Simulation summary

[rev-vdW-DF2] In2Ga2AsSb3 (Pmm2): heat of formation = -0.1 eV per atom
[OFR2] ZnLi2SiSe4 (I-4): heat of formation = -0.9 eV per atom
[r²SCAN] WTiAl10 (P312): heat of formation = -0.2 eV per atom
[GGA-PBEsol] Mn2LaGe2N (Cmmm): heat of formation = -0.6 eV per atom
[HSE06] Mg4SSeTe2 (Cm): heat of formation = -1.2 eV per atom
[rSCAN] Pd2AuZn3 (P4/mmm) (remark: doubtful: it relaxed to a cell whose proportions differ from the given one's by over 8%): heat of formation = -0.5 eV per atom
[HSE06] In2GaAlSbAs2P (Cm): heat of formation = -0.4 eV per atom
[GGA-PBEsol] RhAgK2H6 (P-3m1): heat of formation = -0.3 eV per atom
[r²SCAN] MoLaRa2O6 (Fm-3m): heat of formation = -2.9 eV per atom
[r²SCAN] Ga4AlN5 (R3m): heat of formation = -0.8 eV per atom
[LDA] TiHf2C3 (I4/mmm) (remark: doubtful: it includes the strain energy of another functional's geometry): heat of formation = -1.0 eV per atom
[PET-OMat-S (machine-learned potential)] Zn7S4Te3 (R3m): heat of formation = -0.6 eV per atom
[PET-MAD-S 1.6 (machine-learned potential)] PtMo2W (Ama2): heat of formation = -0.1 eV per atom
[HSE06] SrInF6 (Fm-3m): heat of formation = -2.6 eV per atom
[r²SCAN] Ga5N4As (I-4m2): heat of formation = -0.4 eV per atom
[r²SCAN] Zn2MgSe3 (P3m1): heat of formation = -1.0 eV per atom